DFT results

Al3Sc (Pm-3m), free-standing 0.71 nm thick (111) film, 3 atomic layers, with 3.5 O atoms/nm² adsorbed in an ordered layer on the top face, 300 K, current along [10-1]; r2SCAN meta-GGA (remark: not checked against measurements; for the clean film: very sensitive to the Fermi level); ballistic conductance relative to the clean film along the same crystal direction: 1.32